DFT results

SnGe2Br6 (C2/m)
functional: r²SCAN+rVV10
remark: doubtful
hole effective mass (harmonic mean over directions): 1.588 mₑ

PtFeHf₂Sb₂ (I4̄2d), +2.4% biaxial strain in the (001) plane
functional: r²SCAN+rVV10
hole effective mass (harmonic mean over directions): 0.386 mₑ
energy difference ΔE with respect to the unstrained lattice: 19.72 meV/atom
direction-averaged in-plane stress σip (positive for tension): 6.471 GPa

ordered MoOI₀.₅Cl₃.₅ (P1), at 1 GPa
functional: rev-vdW-DF2
remark: doubtful
hole effective mass (harmonic mean over directions): 1.866 mₑ

ordered Mg₀.₅Hg₀.₅S (P2₁/m)
functional: GLLB-SC
hole effective mass (harmonic mean over directions): 0.515 mₑ